Simulation summary

Ga4BNP4 [Cm] by r2SCAN → V/N 16.4 Å^3/atom
MgMoF6 [R-3], neutral Mg-on-Mo antisite, 32-atom cell by r2SCAN (remark: doubtful: it relaxed to a cell whose proportions differ from the given one's by over 8%) → mean density of states in a window of roughly ±0.4 eV centred on E<sub>F</sub> 0.188 states/eV per atom, spin polarization near the Fermi level 99.98 %, total magnetic moment per cell 4 Bohr magnetons, largest on-site spin moment 0.829 Bohr magnetons
HfGaAl<sub>2</sub> [I4/mmm], Cd<sub>Al</sub> defect, 1 in 18 by r2SCAN → unit-cell parameter a 3.893 angstrom, c lattice constant 9.060 angstrom, doped-site bond distance d<sub>avg</sub>, averaged over the 12 nearest neighbours 2.934 angstrom, relative change in mean atomic volume 0.960 %
ordered Bi<sub>3</sub>Te<sub>3.5</sub>S<sub>0.5</sub> [Cm] by LDA → mean density of states in a window of roughly ±0.4 eV centred on E<sub>F</sub> 0.414 states/eV per atom
TiMoN [P4/nmm], Sb<sub>Mo</sub> defect, 1 in 8 by r2SCAN → unit-cell parameter a 3.040 angstrom, c lattice constant 7.786 angstrom, mean nearest-neighbor distance d<sub>NN</sub> of the dopant site 2.191 angstrom, relative change in mean atomic volume 1.262 %
cubic perovskite CsSrF<sub>3</sub>, Sc<sub>Sr</sub> defect, 1 in 8 by r2SCAN+D3(BJ) → ΔE<sub>sub</sub> 1.92 eV
InGa4AlN6 [P3] by LDA (remark: doubtful: it includes the strain energy of another functional's geometry) → ΔE<sub>f</sub> -1.00 eV/atom
HfTaN [P4/nmm], Zr<sub>Ta</sub> defect, 1 in 8 by r2SCAN-L (remark: doubtful: it includes the strain energy of another functional's geometry) → ΔE<sub>sub</sub> 0.41 eV
β-Nb<sub>2</sub>C, Na<sub>Nb</sub> defect, 1 in 18 by PBEsol → ΔE<sub>sub</sub> 4.29 eV
Y8SnSb3Te4 [R-3m] by PBEsol → elastic constant C<sub>33</sub> 92.87 GPa, elastic constant C<sub>44</sub> 56.73 GPa, Poisson's ratio (Hill) 0.258
YIrSn [Pnma], Pt<sub>Ir</sub> defect, 1 in 8 by optB88-vdW → mean density of states in a window of roughly ±0.4 eV centred on E<sub>F</sub> 0.575 states/eV per atom
ZrPt<sub>5</sub>Zn<sub>4</sub> [P4/mmm], (110) facet, 6.1 Å film by PBEsol → surface formation energy 1.76 J/m^2